Relaxed structures from a DFT study of As on Ga's site near the interface of Al2O3 on In0.5Ga0.5As(110)

They can include metastable forms and reference structures, such as a clean host or a free molecule. Learned potentials proposed many of the starting structures, and made any amorphous part.

A periodic cell (Al120As109Ga59H8In48O180), relaxed in HSE06:
524
Lattice="11.849 12.4576 0 -11.849 12.4576 0 0.4713 -0.3127 30.4117" pbc="T T T"
As 1.751 16.575 0.08
As 1.717 20.715 0.134
As 1.653 4.136 0.159
As 1.633 8.233 0.199
As -4.486 8.261 0.185
As 7.359 8.26 0.18
As -10.207 12.446 0.312
As 1.647 12.448 0.309
As -4.038 16.59 0.432
As 7.818 16.594 0.431
Ga 3.099 6.194 0.498
Ga 3.164 18.659 0.463
Ga -2.774 14.358 0.644
Ga 9.078 14.361 0.646
Ga -2.931 18.906 0.584
Ga -2.947 6.452 0.662
Ga -2.898 10.021 0.728
Ga 8.951 10.018 0.713
Ga -9.063 10.319 0.804
Ga 2.733 10.304 0.833
As -4.096 12.276 0.836
As 7.759 12.274 0.833
Ga 2.827 14.548 0.839
Ga -9.088 14.56 0.885
H -3.27 12.291 2.109
H 8.587 12.284 2.104
In 0.295 16.571 2.261
As -1.299 18.645 2.339
In 0.231 4.133 2.366
In 0.28 8.223 2.446
In 0.329 20.683 2.356
In -5.773 8.219 2.476
In 6.066 8.207 2.461
In -11.671 12.354 2.492
In 0.182 12.371 2.491
In -5.73 16.63 2.488
In 6.132 16.623 2.504
As -1.347 2.029 2.626
As -1.401 6.202 2.56
As 4.445 6.169 2.594
As -7.421 10.266 2.624
As -1.384 10.251 2.639
As 4.417 10.259 2.617
As -1.336 14.509 2.613
As -7.383 14.579 2.639
As 4.484 14.572 2.636
As 4.461 18.628 2.583
As -1.377 22.682 2.624
In -5.992 12.407 2.707
In 5.861 12.392 2.702
As 1.685 16.582 4.548
As 1.696 4.116 4.586
Ga -2.801 6.187 4.637
As -4.205 8.244 4.592
As 1.743 8.22 4.627
As 7.591 8.282 4.622
As -10.121 12.393 4.625
As 1.732 12.401 4.623
Ga -2.813 14.471 4.648
Ga 9.016 14.477 4.646
As 7.675 16.565 4.622
As 1.726 20.668 4.594
Ga 3.127 6.151 4.67
Ga -8.78 10.297 4.696
Ga -2.838 10.313 4.658
Ga 3.077 10.306 4.7
Ga 9.027 10.319 4.655
As -4.229 12.406 4.671
As 7.619 12.398 4.67
Ga -8.781 14.506 4.705
Ga 3.067 14.517 4.695
As -4.229 16.524 4.651
As -2.75 18.639 4.651
Ga 3.129 18.61 4.651
As -1.47 2.014 6.719
In 0.12 4.095 6.681
As -1.468 6.173 6.723
As 4.459 6.161 6.744
In -5.785 8.235 6.691
In 0.12 8.247 6.681
In 6.042 8.238 6.744
As -7.374 10.32 6.723
As -1.465 10.335 6.711
As 4.466 10.329 6.738
In -11.716 12.405 6.7
In 0.136 12.408 6.698
As -1.467 14.478 6.725
In 0.131 16.551 6.67
In 6.071 16.554 6.708
As 4.467 18.62 6.722
In 0.126 20.703 6.674
As -1.466 22.785 6.715
In -5.794 12.412 6.776
In 6.055 12.412 6.775
As -7.406 14.478 6.771
As 4.454 14.49 6.753
In -5.801 16.547 6.763
As -1.459 18.626 6.885
As 1.692 4.095 8.786
Ga -2.83 6.169 8.804
Ga 3.063 6.169 8.787
As -4.192 8.247 8.774
As 7.657 8.248 8.806
As 1.703 8.253 8.768
Ga -8.76 10.321 8.773
Ga -2.832 10.33 8.778
Ga 3.074 10.328 8.78
Ga 9.015 10.332 8.786
As -10.14 12.395 8.792
As -4.199 12.409 8.842
As 1.71 12.409 8.79
As 7.649 12.409 8.841
Ga -8.787 14.48 8.838
Ga -2.826 14.476 8.815
Ga 3.078 14.487 8.829
Ga 9.022 14.478 8.805
As -4.198 16.545 8.834
As 7.651 16.549 8.8
As 1.703 16.554 8.777
Ga 3.075 18.628 8.769
As 1.711 20.71 8.76
Ga -2.84 18.626 8.924
As 4.459 6.166 10.823
In -5.793 8.236 10.85
As -7.362 10.327 10.802
As -1.484 10.334 10.843
As 4.477 10.328 10.807
As 4.464 18.625 10.81
As -1.485 22.788 10.849
In 0.125 -0.054 10.879
As -1.476 2.023 10.887
In 0.127 4.088 10.894
As -1.465 6.17 10.886
In 6.046 8.239 10.873
In 0.123 8.259 10.861
In -5.809 12.426 10.917
In 0.126 12.408 10.878
In 6.039 12.423 10.917
As -7.417 14.481 10.917
As -1.474 14.485 10.895
As 4.44 14.483 10.91
In -5.807 16.543 10.906
In 0.137 16.545 10.89
In 6.05 16.547 10.878
In 0.131 20.719 10.858
As -1.453 18.628 10.965
Ga 3.106 6.173 12.877
As 1.752 8.26 12.907
Ga -8.686 10.325 12.87
Ga 3.156 10.324 12.876
Ga 8.911 10.347 12.858
Ga -2.936 10.353 12.851
As -10.101 12.369 12.942
As 1.748 12.373 12.941
Ga 3.112 18.632 12.866
As 1.759 20.72 12.905
As 1.759 4.092 12.955
Ga -2.855 6.169 12.951
As -4.239 8.229 12.954
As 7.604 8.227 12.974
As -4.263 12.447 13.02
As 7.583 12.441 13.02
Ga -8.743 14.456 13.026
Ga -2.869 14.49 12.965
Ga 3.112 14.457 13.02
Ga 8.978 14.483 12.953
As -4.248 16.568 13.015
As 1.766 16.55 12.952
As 7.604 16.565 12.989
Ga -2.853 18.628 13.009
As -1.393 2.053 14.95
In 0.09 8.323 14.932
As -1.581 10.294 14.861
As -7.262 10.398 14.88
As 4.575 10.394 14.891
In -0.001 12.348 14.885
In 11.846 12.344 14.886
In 0.102 20.786 14.937
As -1.581 22.747 14.866
In 0.188 4.106 15.037
As -1.42 6.173 14.989
As 4.372 6.165 14.989
In -5.845 8.218 15.043
As -1.389 14.514 14.961
In 0.197 16.563 15.038
As -1.408 18.634 15.028
As 4.381 18.627 14.977
In 5.993 8.217 15.057
In -5.86 16.545 15.11
In 5.993 16.547 15.086
As -7.398 14.458 15.161
As 4.456 14.458 15.154
In -5.612 12.459 15.317
In 6.232 12.453 15.316
Ga 2.599 6.45 16.702
Ga -8.822 10.306 16.739
Ga 3.006 10.295 16.744
Ga 2.613 18.908 16.694
Ga -2.918 10.281 16.935
Ga 8.928 10.272 16.938
As -10.23 12.365 16.924
As 1.62 12.369 16.923
As 7.889 16.332 16.948
Ga -2.841 6.053 17.001
Ga -9.05 14.488 17.029
Ga 2.806 14.491 17.024
As -3.955 16.326 16.967
Ga -2.834 18.504 17.027
As 1.357 8.477 17.144
As 1.382 20.943 17.142
As -4.279 8.09 17.172
As 7.567 8.083 17.179
Ga 9.525 14.288 17.235
As 1.475 4.25 17.328
Ga -2.305 14.286 17.256
As 1.488 16.711 17.326
As -4.029 12.461 17.444
As 7.816 12.457 17.443
H -7.868 10.42 18.004
H 3.95 10.387 18.017
H 7.111 16.444 18.24
O 3.575 6.634 18.338
O -1.521 9.98 18.299
H -4.726 16.435 18.264
O 3.586 19.088 18.332
O -1.52 22.426 18.298
O -1.099 2.782 18.437
O -1.077 15.256 18.446
O -1.898 5.529 18.844
O -8.458 13.907 18.904
O 3.394 13.907 18.901
O -1.893 17.991 18.858
Al -0.56 4.39 19.051
O -1.387 12.917 19.065
O 10.46 12.902 19.07
O -6.876 16.517 19.146
O 4.979 16.513 19.144
Al -0.54 16.865 19.074
Al -0.868 11.33 19.221
Al 10.984 11.318 19.218
Al -9.754 12.589 19.291
Al 2.095 12.595 19.29
Al 3.786 5.281 19.414
Al 3.792 17.735 19.408
Al 3.857 7.847 19.579
Al -4.811 8.438 19.622
Al 7.033 8.438 19.625
O -6.687 9.02 19.582
O 5.16 9.023 19.588
Al 3.862 20.299 19.575
Al -2.114 9.097 19.735
O -3.804 9.865 19.695
O 8.043 9.865 19.692
O 0.793 11.17 19.734
Al -2.117 21.55 19.736
O 0.794 23.619 19.734
Al -0.701 1.793 19.95
O -3.09 7.652 19.873
O -3.095 20.109 19.883
Al -0.696 14.261 19.956
Al -7.835 15.136 19.999
Al 4.017 15.134 19.997
O -5.585 11.56 20.074
O 6.262 11.56 20.073
O 2.773 4.079 20.238
O 2.778 16.536 20.236
O 1.095 1.351 20.27
Al -2.853 6.019 20.252
Al -6.996 10.606 20.333
Al 4.85 10.61 20.338
O -8.651 11.271 20.253
O 3.197 11.278 20.258
O 1.098 13.813 20.272
Al -2.858 18.476 20.26
O 2.297 20.815 20.347
O 0.729 5.718 20.436
O 2.297 8.37 20.351
O -5.921 14.751 20.423
O 5.933 14.751 20.424
Al -5.62 16.468 20.405
Al 6.234 16.468 20.405
O 0.718 18.159 20.421
O -4.505 5.375 20.538
O 4.518 6.499 20.525
Al 1.886 10.106 20.543
O -4.51 17.834 20.542
O 4.524 18.953 20.52
Al 1.889 22.554 20.539
O -0.916 3.597 20.713
O -0.569 8.531 20.679
O -0.916 16.052 20.725
O -0.569 20.98 20.677
O -1.784 10.724 20.775
O 10.066 10.715 20.773
Al -3.758 11.19 20.774
Al 8.093 11.19 20.769
Al -5.541 13.126 20.767
Al 6.311 13.126 20.766
Al 0.792 7.399 20.914
Al 0.79 19.844 20.901
O -3.813 12.973 21.12
O 8.039 12.972 21.119
O -5.155 7.94 21.394
O 6.689 7.941 21.397
Al 1.656 4.619 21.496
Al 1.657 17.068 21.493
Al 5.928 6.316 21.61
Al 5.933 18.773 21.608
O -1.186 13.652 21.698
O 10.663 13.656 21.695
O -8.312 14.596 21.681
O 3.54 14.593 21.678
Al 1.844 1.786 21.793
Al 1.848 14.238 21.797
O -2.02 5.922 21.867
O -6.415 16.957 21.921
O 5.44 16.956 21.921
O -2.022 18.375 21.87
Al -0.673 9.938 21.982
Al -0.667 22.394 21.977
O -6.877 10.177 22.105
O 4.969 10.182 22.112
O -6.622 12.862 22.079
O 5.235 12.864 22.082
Al -1.63 4.189 22.23
O 1.185 9.954 22.157
Al -2.843 13.857 22.236
Al 9.007 13.861 22.234
Al -1.637 16.641 22.238
O 1.19 22.408 22.154
O -4.099 10.475 22.402
O 7.747 10.477 22.398
O 1.128 3.201 22.518
O 1.135 15.655 22.521
Al -5.401 9.248 22.55
Al 6.445 9.25 22.551
O -3.11 15.589 22.61
O 8.745 15.594 22.606
O 2.615 5.433 22.729
O 0.569 7.086 22.725
O 2.618 17.89 22.719
O 0.57 19.532 22.711
Al -1.22 7.144 23.002
O -10.441 12.961 22.963
O 1.407 12.955 22.963
Al -7.038 14.42 23
Al 4.814 14.424 22.996
Al -1.217 19.604 22.992
Al -0.388 12.873 23.062
Al 11.461 12.876 23.058
O 5.187 6.585 23.178
O -1.43 8.872 23.19
Al -7.099 11.597 23.236
Al 4.752 11.602 23.243
O 5.187 19.044 23.173
O -1.423 21.331 23.188
Al 4.312 5.022 23.341
O -0.812 11.234 23.299
O 11.039 11.236 23.291
Al 4.313 17.481 23.337
O -0.72 4.38 23.718
Al 1.956 9.66 23.722
O -2.913 12.885 23.714
O 8.937 12.89 23.713
O -0.72 16.824 23.719
Al 1.962 22.117 23.719
O 2.885 8.18 23.835
O 2.884 20.633 23.831
Al 1.958 6.617 23.922
Al 7.95 11.384 23.946
O -5.411 14.412 23.889
O 6.445 14.421 23.887
Al 1.959 19.072 23.913
Al -3.901 11.381 23.956
O -7.58 15.868 24.047
O 4.27 15.868 24.044
O -8.646 10.89 24.134
O 3.192 10.9 24.136
Al -4.263 15.742 24.113
Al 7.596 15.751 24.109
O -5.721 8.722 24.181
O 6.127 8.725 24.181
O -5.602 11.678 24.185
O 6.252 11.684 24.191
O -7.768 13.185 24.163
O 4.086 13.187 24.161
Al 0.461 2.99 24.296
Al 0.466 15.439 24.301
O -0.672 1.554 24.369
Al 4.519 7.643 24.404
O -0.673 14.007 24.374
Al 4.519 20.1 24.403
Al -9.511 13.024 24.487
Al 2.342 13.01 24.486
O -1.73 6.701 24.62
Al -1.136 10.035 24.601
O -1.727 19.154 24.605
Al -1.132 22.498 24.595
O -4.927 17.194 24.66
O 6.933 17.203 24.654
O 3.588 6.024 24.913
O 0.69 9.681 24.917
O 8.867 10.28 24.947
O 3.589 18.478 24.904
O 0.693 22.145 24.91
O 2.056 2.238 24.961
O -2.984 10.274 24.956
O 2.059 14.684 24.957
Al -2.349 13.729 25.226
Al 9.503 13.734 25.225
Al -0.616 17.781 25.25
Al -0.619 5.331 25.259
Al -5.864 13.108 25.275
Al 6 13.126 25.266
O -3.038 15.362 25.35
O 8.817 15.369 25.349
O 0.9 6.392 25.394
O 0.899 18.849 25.383
Al -8.16 15.244 25.58
Al 3.687 15.239 25.574
O 0.236 3.837 25.854
Al -5.304 8.494 25.898
Al 6.547 8.494 25.897
O 0.247 16.292 25.855
Al -8.525 11.035 25.972
Al 3.316 11.028 25.977
O -9.8 12.258 26.039
O 2.046 12.255 26.043
O -4.141 12.912 25.952
O 7.713 12.925 25.954
O -4.329 7.001 26.071
O -7.036 8.167 26.122
O 4.815 8.164 26.122
O -4.333 19.454 26.063
Al -2.584 19.472 26.129
Al -2.58 7.022 26.151
O -6.916 11.478 26.298
O 4.924 11.459 26.302
O -6.842 14.257 26.338
O 5.011 14.255 26.334
Al -5.007 17.754 26.288
Al 6.847 17.757 26.284
O -1.08 10.31 26.375
O -1.076 22.786 26.368
Al 3.774 5.61 26.642
Al 3.775 18.064 26.633
O 2.987 3.986 26.738
O 2.989 16.44 26.732
O -1.672 18.077 26.727
O -1.656 5.641 26.756
O 2.517 9.707 26.822
Al 0.65 9.943 26.77
Al -2.87 10.091 26.779
Al 8.978 10.1 26.765
O 2.523 22.173 26.817
Al 0.657 22.412 26.76
O -4.716 9.81 26.91
O 7.133 9.81 26.908
O -1.775 13.858 26.876
O 10.084 13.868 26.874
O 5.364 5.431 27.074
Al 1.176 6.813 27.14
O 5.366 17.885 27.062
Al 1.177 19.274 27.128
Al 1.316 3.665 27.247
Al -2.877 15.498 27.15
Al 8.978 15.498 27.151
O -2.402 20.827 27.235
O -2.403 8.362 27.276
Al 1.322 16.122 27.259
O 2.893 6.962 27.433
O 2.894 19.416 27.42
Al 3.734 8.562 27.509
O -4.132 16.751 27.486
O 7.722 16.751 27.481
Al 3.73 21.023 27.515
O 0.298 8.271 27.582
O 0.304 20.739 27.559
Al -6.09 10.731 27.675
Al 5.755 10.724 27.677
Al -3.93 12.79 27.714
Al 7.914 12.792 27.716
O 0.942 1.973 27.819
Al -10.091 12.775 27.823
Al 1.755 12.772 27.825
O 0.936 14.425 27.816
O 0.738 5.265 27.945
O 0.733 17.729 27.936
O -2.781 11.457 27.972
O 0.495 11.452 27.959
O 9.067 11.462 27.964
O 0.499 23.916 27.956
Al -6.891 13.656 28.08
Al 4.959 13.655 28.074
Al -0.766 1.85 28.235
O -8.455 12.993 28.241
O 3.392 12.999 28.239
Al -0.772 14.303 28.231
O -1.449 3.499 28.307
Al -0.997 5.201 28.341
O -5.565 12.326 28.291
O 6.281 12.323 28.287
O -3.813 14.436 28.268
O 8.043 14.436 28.271
O -1.453 15.955 28.301
Al -1.003 17.659 28.312
O -7.106 9.582 28.463
O 4.741 9.572 28.469
Al -1.191 8.246 28.612
Al -1.193 20.718 28.569
Al -1.132 11.472 28.773
Al 10.717 11.476 28.763
Al -4.904 15.759 28.856
Al 6.952 15.762 28.854
O -6.423 15.011 29.026
O 5.436 15.005 29.024
O -1.342 6.597 29.341
O -1.365 19.075 29.267
O -1.272 9.805 29.48
O -1.158 13.158 29.491
O 10.693 13.158 29.49
O -1.277 22.263 29.459
H 4.736 18.359 29.748
H 4.652 5.888 29.767
